Calculations on Mg2Pt4Al3Ga [Pmm2] with BEEF-vdW (remark: doubtful: it includes the strain energy of another functional's geometry) yield a mixing enthalpy with respect to Pmmn MgPt₂Ga₂ and Pmmn MgPt₂Al₂ of -0.926 meV per atom.